DFT results

crystal  theory  remark  Eth (thermochemical, 0 K) [eV]
gas-phase DEA reaction e⁻ + TiI → Ti + I⁻  r²SCAN-D4//ωB97X-D3(BJ)  not checked against measurements; a ground state's spin is unsure  0.74